First-principles data

compound & case & functional & remark & initial-state ΔBE(O 1s) vs. the O mean in the defect-free film [eV] & initial-state chemical shift of the O 1s XPS binding energy from the same atom's defect-free value [eV] \\
\hline
melt-quenched amorphous InGaZnO₄ (quench rate 270 K/ps) & O atom (bonded to 1 In and 2 Ga; 2.29 Å from the defect) at an O vacancy (charge +2; the missing O was bonded to 2 In and 1 Ga; nearest metals Ga at 2.1 Å, In at 2.4 Å, In at 2.8 Å, Ga at 3.5 Å and In at 3.8 Å) & r2SCAN meta-GGA & not checked against measurements; a learned potential made the glass; includes a lasting rearrangement of the glass; without the cell's charged background, about 0.2 eV higher per unit of positive charge; with the core hole its sign may differ & 0.57 & 0.68 \\
In-Ga-O in the amorphous phase (In:Ga at. ratio 1:1) & O atom (bonded to 2 In and 1 Ga; 3.88 Å from the defect) at interstitial H (charge -1; as a hydroxyl; nearest metals Ga at 2.3 Å, In at 2.5 Å, In at 2.8 Å, In at 3.1 Å and In at 3.4 Å) & r2SCAN meta-GGA & not checked against measurements; a learned potential made the glass; metals trap two of the electrons, and in HSE06 such forms are almost never as stable as charge +1; includes a lasting rearrangement of the glass; without the cell's charged background, about 0.2 eV higher per unit of positive charge; with the core hole its sign may differ & -0.42 & -0.04 \\
amorphous In-Ga-Zn oxide (In:Ga:Zn = 5:1:6) & O atom (bonded to 2 In and 3 Zn; 3.44 Å from the defect) at interstitial H (charge -1; as H on metal; nearest metals In at 1.9 Å, Zn at 1.9 Å, Zn at 3.0 Å, In at 3.1 Å and In at 3.3 Å) & r2SCAN meta-GGA & not checked against measurements; a learned potential made the glass; usually not the lowest form at this charge; without the cell's charged background, about 0.2 eV higher per unit of positive charge; with the core hole its sign may differ & -0.17 & -0.04 \\
amorphous In-Ga-Zn oxide (In:Ga:Zn = 1:3:2) & O atom (bonded to 2 In and 1 Ga; 3.18 Å from the defect) at interstitial H (charge +1; as a hydroxyl; nearest metals Zn at 2.5 Å, In at 2.5 Å, Ga at 2.5 Å, Zn at 2.6 Å and In at 2.7 Å) & r2SCAN meta-GGA & not checked against measurements; a learned potential made the glass; without the cell's charged background, about 0.2 eV higher per unit of positive charge; with the core hole its sign may differ & -0.43 & -0.16 \\
amorphous In-Ga-Zn-O (In:Ga:Zn = 2:1:1) & O atom (bonded to 3 In and 1 Zn; to 2 In and 1 Zn without the defect; 2.45 Å from the defect) at an O vacancy (charge +2; the missing O was bonded to 3 In and 1 Zn; nearest metals In at 2.4 Å, Zn at 2.5 Å, In at 2.6 Å, In at 2.6 Å and In at 3.4 Å) & r2SCAN meta-GGA & not checked against measurements; a learned potential made the glass; without the cell's charged background, about 0.2 eV higher per unit of positive charge; with the core hole its sign may differ & 0.25 & 0.27 \\
amorphous In-Ga-Zn-O (In:Ga:Zn = 5:1:3) & O atom (bonded to 3 In; 3.37 Å from the defect) at an O vacancy (charge 0; the missing O was bonded to 2 In and 2 Zn; nearest metals In at 1.4 Å, Zn at 1.8 Å, Zn at 2.6 Å, In at 2.6 Å and Zn at 3.1 Å) & r2SCAN meta-GGA & not checked against measurements; a learned potential made the glass; with the core hole its sign may differ & -0.33 & 0.19 \\
In-Zn-O in the amorphous phase (In:Zn at. ratio 5:1) & O atom (bonded to 4 In; 3.25 Å from the defect) at an O vacancy (charge 0; the missing O was bonded to 4 In; nearest metals In at 1.8 Å, In at 2.0 Å, In at 2.8 Å, In at 2.8 Å and In at 3.7 Å) & r2SCAN meta-GGA & not checked against measurements; a learned potential made the glass; the structure isn't a minimum in HSE06; it may ionize in a larger cell; includes a lasting rearrangement of the glass; with the core hole its sign may differ & 0.08 & -0.31 \\
amorphous In-Ga-Zn-O (In:Ga:Zn = 3:1:1) & O atom (bonded to 2 In and 2 Zn; 3.83 Å from the defect) at interstitial H (charge -1; as H on metal; nearest metals Ga at 1.7 Å, In at 1.8 Å, Zn at 2.7 Å, In at 3.2 Å and In at 3.3 Å) & r2SCAN meta-GGA & not checked against measurements; a learned potential made the glass; usually not the lowest form at this charge; without the cell's charged background, about 0.2 eV higher per unit of positive charge; with the core hole its sign may differ & -0.22 & -0.03 \\
In-Zn-O in the amorphous phase (In:Zn at. ratio 1:3) & O atom (bonded to 1 In and 4 Zn; 2.82 Å from the defect) at an O vacancy holding one H (charge -1; as H on metal; the missing O was bonded to 2 In and 2 Zn; nearest metals Zn at 1.8 Å, In at 2.0 Å, In at 2.3 Å, Zn at 2.4 Å and Zn at 3.3 Å) & r2SCAN meta-GGA & not checked against measurements; a learned potential made the glass; it may ionize in a larger cell; metals trap two of the electrons, and in HSE06 such forms are almost never as stable as charge +1; without the cell's charged background, about 0.2 eV higher per unit of positive charge; with the core hole its sign may differ & 0.07 & -0.02 \\
In-Ga-O in the amorphous phase (In:Ga at. ratio 1:2) & O atom (bonded to 1 In and 2 Ga; 3.94 Å from the defect) at interstitial H (charge +1; as a hydroxyl; nearest metals Ga at 2.3 Å, In at 2.5 Å, Ga at 2.7 Å, Ga at 2.8 Å and In at 3.1 Å) & r2SCAN meta-GGA & not checked against measurements; a learned potential made the glass; without the cell's charged background, about 0.2 eV higher per unit of positive charge; with the core hole its sign may differ & 0.40 & -0.09 \\
In-Zn-O in the amorphous phase (In:Zn at. ratio 1:1) & O atom (bonded to 3 In and 1 Zn; to 2 In and 1 Zn without the defect; 3.86 Å from the defect) at an O vacancy (charge 0; the missing O was bonded to 2 In and 1 Zn; nearest metals In at 1.7 Å, Zn at 1.7 Å, In at 1.8 Å, Zn at 3.4 Å and Zn at 3.5 Å) & r2SCAN meta-GGA & not checked against measurements; a learned potential made the glass; with the core hole its sign may differ & -0.22 & 0.13 \\
amorphous In-Ga-Zn oxide (In:Ga:Zn = 3:2:1) & O atom (bonded to 1 In and 2 Ga; 3.03 Å from the defect) at an O vacancy holding one H (charge +1; as H on metal; the missing O was bonded to 3 In and 1 Ga; nearest metals Ga at 2.1 Å, In at 2.2 Å, In at 2.3 Å, In at 2.6 Å and Zn at 3.6 Å) & r2SCAN meta-GGA & not checked against measurements; a learned potential made the glass; without the cell's charged background, about 0.2 eV higher per unit of positive charge; with the core hole its sign may differ & 0.30 & -0.09 \\
Ga-Zn-O in the amorphous phase (Ga:Zn at. ratio 5:1) & O atom (bonded to 3 Ga; 3.54 Å from the defect) at interstitial H (charge -1; as a hydroxyl; nearest metals Zn at 2.4 Å, Ga at 2.4 Å, Ga at 2.9 Å, Ga at 3.1 Å and Ga at 3.6 Å) & r2SCAN meta-GGA & not checked against measurements; a learned potential made the glass; metals trap two of the electrons, and in HSE06 such forms are almost never as stable as charge +1; includes a lasting rearrangement of the glass; without the cell's charged background, about 0.2 eV higher per unit of positive charge; with the core hole its sign may differ & 0.79 & 0.14 \\
In-Ga-O in the amorphous phase (In:Ga at. ratio 3:1) & O atom (bonded to 3 In and 1 Ga; 3.85 Å from the defect) at interstitial H (charge -1; as H on metal; nearest metals Ga at 1.5 Å, Ga at 3.0 Å, In at 3.0 Å, Ga at 3.1 Å and Ga at 3.2 Å) & r2SCAN meta-GGA & not checked against measurements; a learned potential made the glass; usually not the lowest form at this charge; without the cell's charged background, about 0.2 eV higher per unit of positive charge; with the core hole its sign may differ & 0.43 & -0.03 \\
Ga-Zn-O in the amorphous phase (Ga:Zn at. ratio 1:1) & O atom (bonded to 1 Ga and 2 Zn; 3.78 Å from the defect) at an O vacancy (charge +2; the missing O was bonded to 1 Ga and 3 Zn; nearest metals Ga at 2.5 Å, Zn at 2.6 Å, Zn at 2.7 Å, Zn at 2.8 Å and Ga at 3.6 Å) & r2SCAN meta-GGA & not checked against measurements; a learned potential made the glass; includes a lasting rearrangement of the glass; without the cell's charged background, about 0.2 eV higher per unit of positive charge; with the core hole its sign may differ & -0.32 & 0.21 \\
amorphous In-Ga-Zn-O (In:Ga:Zn = 4:1:1) & O atom (bonded to 3 In and 1 Zn; 3.51 Å from the defect) at interstitial H (charge +1; as a hydroxyl; nearest metals Zn at 2.2 Å, Zn at 2.3 Å, In at 2.7 Å, In at 2.7 Å and In at 2.8 Å) & r2SCAN meta-GGA & not checked against measurements; a learned potential made the glass; includes a lasting rearrangement of the glass; without the cell's charged background, about 0.2 eV higher per unit of positive charge; with the core hole its sign may differ & 0.09 & 0.19 \\